DFT results

formula	case	theory	remark	result
amorphous In-Ga-Zn oxide (In:Ga:Zn = 2:1:3)	O atom (bonded to 2 In and 2 Zn; 3.37 Å from the defect) at an O vacancy holding two H (charge +2; as one H on metal and a hydroxyl; the missing O was bonded to 4 In; nearest metals In at 2.2 Å, In at 2.2 Å, In at 2.5 Å, Zn at 3.0 Å and In at 3.1 Å)	r2SCAN	such values missed their lab check; a learned potential made the glass; includes a lasting rearrangement of the glass	quadrupole coupling C_Q of ¹⁷O 3.03 MHz; field-gradient asymmetry η 0.67
low-density amorphous InGaZnO4 (5.24 g/cm³)	O atom (bonded to 1 In and 2 Ga; 3.00 Å from the defect) at an O vacancy with one H 2.1 Å away (charge -1; as H on metal; the missing O was bonded to 2 Ga and 1 Zn; the metals nearest to the vacant site are Ga at 1.4 Å, Ga at 1.4 Å, Zn at 1.9 Å, Ga at 3.8 Å and In at 3.8 Å)	HSE06 on r2SCAN geometries	such values missed their lab check; a learned potential made the glass; metals trap two of the electrons, and in HSE06 such forms are almost never as stable as charge +1	quadrupole coupling C_Q of ¹⁷O 4.36 MHz
amorphous In-Ga-Zn-O (In:Ga:Zn = 1:4:1)	O atom (bonded to 3 Ga at 1.87 to 2.14 Å), defect-free, quenched sample 6	LAK on r2SCAN geometries	such values missed their lab check; a learned potential made the glass	quadrupole coupling C_Q of ¹⁷O 6.04 MHz
amorphous GaZnO_x (Ga/Zn = 5/1)	O atom (bonded to 2 Ga and 1 Zn at 1.84 to 2.02 Å), defect-free, quenched sample 6	r2SCAN with semicore states	such values missed their lab check; a learned potential made the glass	quadrupole coupling C_Q of ¹⁷O 5.46 MHz
amorphous GaZnO_x (Ga/Zn = 2/1)	O atom (bonded to 2 Ga and 1 Zn at 1.82 to 2.04 Å), defect-free, quenched sample 6	r2SCAN with semicore states	such values missed their lab check; a learned potential made the glass	quadrupole coupling C_Q of ¹⁷O 5.11 MHz
amorphous InZnO_x (In/Zn = 1/5)	O atom (neighbours Zn at 1.93 Å (which has 4 O), Zn at 1.95 Å (4 O), Zn at 1.99 Å (4 O), Zn at 2.04 Å (3 O); 2.34 Å from the defect) at an O vacancy holding one H (charge -1; as H on metal; the missing O was bonded to 1 In and 3 Zn; nearest metals Zn at 1.6 Å, Zn at 1.9 Å, In at 2.1 Å, Zn at 2.5 Å and Zn at 3.1 Å)	LAK on r2SCAN geometries	such values missed their lab check; a learned potential made the glass; it may ionize in a larger cell; metals trap two of the electrons, and in HSE06 such forms are almost never as stable as charge +1	quadrupole coupling C_Q of ¹⁷O -1.25 MHz; field-gradient asymmetry η 0.56
amorphous In2O3	O atom (bonded to 4 In; to 3 In without the defect; 2.53 Å from the defect) at interstitial H (charge -1; as H on metal; nearest metals In at 1.7 Å, In at 3.1 Å, In at 3.1 Å, In at 3.2 Å and In at 3.5 Å)	r2SCAN	such values missed their lab check; a learned potential made the glass; usually not the lowest form at this charge; includes a lasting rearrangement of the glass	quadrupole coupling C_Q of ¹⁷O 1.71 MHz; field-gradient asymmetry η 0.23
amorphous Ga-Zn oxide (Ga:Zn = 1:2)	O atom (bonded to 1 Ga and 2 Zn; 3.07 Å from the defect) at interstitial H (charge -1; as a hydroxyl; nearest metals Zn at 2.2 Å, Zn at 2.4 Å, Zn at 2.4 Å, Zn at 2.4 Å and Zn at 2.7 Å)	LAK on r2SCAN geometries	such values missed their lab check; a learned potential made the glass; metals trap two of the electrons, and in HSE06 such forms are almost never as stable as charge +1; includes a lasting rearrangement of the glass	quadrupole coupling C_Q of ¹⁷O 4.02 MHz
amorphous GaZnO_x (Ga/Zn = 1/1)	O atom (bonded to 2 Ga and 2 Zn at 1.88 to 2.12 Å), defect-free, quenched sample 6	r2SCAN with semicore states	such values missed their lab check; a learned potential made the glass	quadrupole coupling C_Q of ¹⁷O 2.98 MHz
amorphous InZnO_x (In/Zn = 1/2)	O atom (bonded to 1 In and 2 Zn; to 2 In and 2 Zn without the defect; 3.21 Å from the defect) at interstitial H (charge -1; as H on metal; nearest metals Zn at 1.6 Å, Zn at 1.9 Å, In at 2.2 Å, Zn at 3.0 Å and In at 3.4 Å)	r2SCAN	such values missed their lab check; a learned potential made the glass; usually not the lowest form at this charge	quadrupole coupling C_Q of ¹⁷O 4.36 MHz; field-gradient asymmetry η 0.38
amorphous InZnO_x (In/Zn = 5/1)	O atom (bonded to 4 In at 2.10 to 2.22 Å), defect-free, quenched sample 4	LAK on r2SCAN geometries	such values missed their lab check; a learned potential made the glass; the sign means little, as η is near 1	quadrupole coupling C_Q of ¹⁷O 1.58 MHz
amorphous In-Ga oxide (In:Ga = 1:1)	O atom (bonded to 1 In and 3 Ga at 1.89 to 2.43 Å), defect-free, quenched sample 5	r2SCAN with semicore states	such values missed their lab check; a learned potential made the glass	quadrupole coupling C_Q of ¹⁷O -2.59 MHz
amorphous InZnO_x (In/Zn = 1/3)	O atom (bonded to 3 In and 1 Zn; 3.66 Å from the defect) at an O vacancy (charge +2; the missing O was bonded to 3 In and 1 Zn; nearest metals In at 2.0 Å, Zn at 2.3 Å, In at 2.4 Å, In at 2.7 Å and In at 3.5 Å)	HSE06 on r2SCAN geometries	such values missed their lab check; a learned potential made the glass; includes a lasting rearrangement of the glass	quadrupole coupling C_Q of ¹⁷O -2.05 MHz
amorphous InGaO_x (In/Ga = 3/1)	O atom (bonded to 4 In at 2.06 to 2.27 Å), defect-free, quenched sample 5	r2SCAN with semicore states	such values missed their lab check; a learned potential made the glass	quadrupole coupling C_Q of ¹⁷O -1.58 MHz
amorphous In-Ga-Zn-O (In:Ga:Zn = 2:1:2)	O atom (bonded to 1 Ga and 2 Zn at 1.91 to 1.97 Å), defect-free, quenched sample 6	r2SCAN with semicore states	such values missed their lab check; a learned potential made the glass	quadrupole coupling C_Q of ¹⁷O -1.90 MHz
amorphous In-Zn oxide (In:Zn = 2:1)	O atom (bonded to 1 In and 2 Zn; 1.99 Å from the defect) at interstitial H (charge +1; as a hydroxyl; nearest metals Zn at 2.4 Å, Zn at 2.6 Å, In at 2.7 Å, In at 2.9 Å and In at 2.9 Å)	HSE06 on r2SCAN geometries	such values missed their lab check; a learned potential made the glass	quadrupole coupling C_Q of ¹⁷O -5.09 MHz